Computed values

PtSi on Si(110), with segregated Ag by r²SCAN → interface energy per unit area 0.80 J/m2
IrGe/SiGe(110) stack by r²SCAN → interface energy per unit area 0.55 J/m2
Pd2Ga on GaN(0001) by r²SCAN → interface energy per unit area 1.66 J/m2
Mg2Cu/diamond(001) stack by r²SCAN → interface energy per unit area 3.77 J/m2
AuGa2/SiGe(110) stack by r²SCAN → interface energy per unit area 0.79 J/m2
AuGa2/AlSb(001) stack by r²SCAN → interface energy per unit area 0.45 J/m2
IrO2 on InAs(001) by r²SCAN → interface energy per unit area -1.24 J/m2
LaH2 on InAs(001) by r²SCAN → interface energy per unit area -0.87 J/m2
RhTe/AlN(0001) stack by r²SCAN → interface energy per unit area 1.86 J/m2
NiAl/CdSe(0001) stack by r²SCAN → interface energy per unit area 1.08 J/m2
La3Sn7/AlSb(110) stack by r²SCAN → interface energy per unit area 0.21 J/m2
PtSi/ZnO(000-1) stack by r²SCAN → interface energy per unit area -0.39 J/m2
VIr on 6H-SiC(0001) by r²SCAN → interface energy per unit area 1.07 J/m2
Rh2P on GaAs(001) by r²SCAN → interface energy per unit area 1.06 J/m2
ErSi/Si(001) stack, with Pt segregation by r²SCAN → interface energy per unit area 0.54 J/m2
Ta5B6/SiGe(110) stack by r²SCAN → interface energy per unit area 1.46 J/m2